Computed values

We ran r2SCAN on Sr5CaAg4Li2 (C2/m) and found that its mean Li-site bond distance (CN = 8) is 3.476 Å.

When tetragonal Al5NiRu4 (P4/mmm, No. 123) is calculated with PET-OMat-S (machine-learned potential) (remark: without LO-TO splitting), the highest-frequency Γ mode without LO–TO splitting is 348 cm-1.